We ran r2SCAN+U on columbite nickel(II) niobate and found that its modulus of elasticity in shear is 76 GPa and its tensile modulus is 199 GPa.
We ran DFT-r2SCAN on tetragonal Sr29La2O32 (I4/mmm) and found that its modulus of elasticity in shear is 56 GPa and its tensile modulus is 139 GPa.
We ran DFT-r2SCAN on HfTa2O7 (Pnma) and found that its modulus of elasticity in shear is 82 GPa and its tensile modulus is 210 GPa.
We ran DFT-r2SCAN on PbCd3Si2O9 (P21/c) and found that its modulus of elasticity in shear is 53 GPa and its tensile modulus is 139 GPa.
We ran r2SCAN+D4 on trigonal Cu3Pt2RhTe6 (P-31m) and found that its modulus of elasticity in shear is 30 GPa and its tensile modulus is 79 GPa.
We ran r2SCAN+rVV10 on HfV2MoO10 (Pc) and found that its modulus of elasticity in shear is 32 GPa and its tensile modulus is 77 GPa.
When triclinic Pa2GeO6 (P-1) is calculated with DFT-r2SCAN, the modulus of elasticity in shear is 47 GPa and the tensile modulus is 120 GPa.
When tetragonal Si2Te3I2 (P-4) is calculated with r2SCAN+D4, the modulus of elasticity in shear is 4 GPa and the tensile modulus is 9 GPa.
We ran DFT-r2SCAN on Al4W3N8 (P63/mmc) and found that its modulus of elasticity in shear is 183 GPa and its tensile modulus is 456 GPa.
We ran DFT-r2SCAN on tetragonal GaZr2O4(AsO4) (I-4) and found that its modulus of elasticity in shear is 91 GPa and its tensile modulus is 239 GPa.
We ran r2SCAN+rVV10 on monoclinic Hf2ZrO5S (P21/c) and found that its modulus of elasticity in shear is 95 GPa and its tensile modulus is 240 GPa.
When tetragonal GaZr2SbSe2 (P-4m2) is calculated with DFT-r2SCAN, the modulus of elasticity in shear is 68 GPa and the tensile modulus is 168 GPa.
When CsPrRu4SiAs3 (P4mm) is calculated with DFT-r2SCAN, the modulus of elasticity in shear is 45 GPa and the tensile modulus is 112 GPa.
We ran r2SCAN+U+rVV10 on monoclinic CuAl3Si2O9 (Cm) and found that its modulus of elasticity in shear is 35 GPa and its tensile modulus is 90 GPa.
When KTlZn2(BO3)2 (P-1) is calculated with DFT-r2SCAN, the modulus of elasticity in shear is 14 GPa and the tensile modulus is 37 GPa.
We ran r2SCAN+rVV10 on monoclinic Li2ZnGaAlS5 (P21) and found that its modulus of elasticity in shear is 26 GPa and its tensile modulus is 68 GPa.
We ran DFT-r2SCAN on rhombohedral Ba5Ir2O12 (R-3m) and found that its modulus of elasticity in shear is 39 GPa and its tensile modulus is 100 GPa.
We ran DFT-r2SCAN on chalcopyrite BeSnAs2 and found that its modulus of elasticity in shear is 47 GPa and its tensile modulus is 114 GPa.
We ran DFT-r2SCAN on C15 LaNi2 and found that its modulus of elasticity in shear is 30 GPa and its tensile modulus is 83 GPa.
When In7Re(BO3)8 (P-1) is calculated with DFT-r2SCAN, the modulus of elasticity in shear is 75 GPa and the tensile modulus is 197 GPa.
We ran r2SCAN+rVV10 on triclinic CdIn10SnTe12Se6 (P1) and found that its modulus of elasticity in shear is 13 GPa and its tensile modulus is 32 GPa.
We ran r2SCAN+rVV10 on monoclinic CdPd2Te6 (C2/m) and found that its modulus of elasticity in shear is 22 GPa and its tensile modulus is 58 GPa.
When orthorhombic TiTa3Si2 (Cmmm) is calculated with DFT-r2SCAN, the modulus of elasticity in shear is 128 GPa and the tensile modulus is 320 GPa.
We ran r2SCAN+rVV10 on Sr2Pd (R-3m) and found that its modulus of elasticity in shear is 8 GPa and its tensile modulus is 20 GPa.